Crystal; Space group; Functional; Remark; Result
MnTe5; Cmmm, no. 65; r2SCAN+rVV10; elastically unstable; calculated density 6.26 g/cc
Rb2PaS3; C2/m; r2SCAN+rVV10; -; electron band mass 7.40 m_e